Within r²SCAN+rVV10, the reaction Si-H* + Si2Cl6 → Si-Cl* + SiH(SiCl3)Cl2 (ligand's swap with surface hydrogen; SiCl3 = trichlorosilyl) on dimerized silicon (100)-(2×1) with one Si–H bond per dimer atom (computational cell spanning 1.18 nm^2) is found to have a TS bond length of the new Si-Cl bond of 2.63 angstrom, a TS bond length of the new Si-H bond of 1.59 angstrom, a saddle-point distance R(Si···H) of the bond broken in the reaction of 1.69 angstrom and a saddle-point distance R(Si···Cl) of the bond broken in the reaction of 2.40 angstrom.